When ordered Hf0.25Zr0.25Ti0.5O2 (space group No. 25) (uniaxial strain ε = +2.4% along [001]) is calculated with PBEsol, the longest O bond length in the first coordination shell is 2.203 Å and the average strain perpendicular to the loading direction is -0.746 %.

We ran r²SCAN on Zn2Al5 (space group No. 12) (biaxial ε_∥ = +1.5%, (001) plane) (remark: doubtful) and found that its elastic strain energy is 3.350 meV per atom.

When CaZnSeTe (space group No. 160) is calculated with PET-OMat-S (machine-learned potential), the volume per atom is 33 Å³/atom.

We ran PBEsol on Ga2AlAs3 (space group No. 44) ([010] axis strained by +1.6%, remaining dimensions unchanged) and found that its min. optical phonon freq. at Γ (imag. as negative) is 75.47 cm^-1.

When ordered LiI0.75Cl0.25 (space group No. 221) is calculated with HSE06, the computed E_g (direct) is 5.394 eV.

When BiVC2 (space group No. 160) is calculated with LDA, the computed E_g (direct) is 0.648 eV.

We ran PET-OMat-S (machine-learned potential) on wurtzite InN (space group P63mc) (+1.5% biaxial strain in the (10-10) plane) and found that its elastic strain energy is 4.613 meV per atom and its average in-plane stress (tensile positive) is 3.050 GPa.

When a two-dimensional structure of NbMoTe4 is calculated with rev-vdW-DF2, the electronic DOS in a window of about ±0.2 eV centered on the Fermi energy is 0.427 states/eV per atom.